HfO2 with the monoclinic P21/c structure, Eu acceptors on 18.8% of the cation sublattice, O-site vacancies (4.69%) providing charge compensation, zero external stress, random alloy modelled by one Hf26Eu6O61 SQS; r²SCAN+rVV10; ECN of Eu: 6.6; d_mean(Eu), bond length: 2.321 Å; ECN of Hf: 6.4; d_mean(Hf), bond length: 2.118 Å; ECN of O: 3.3; d_mean(O), bond length: 2.141 Å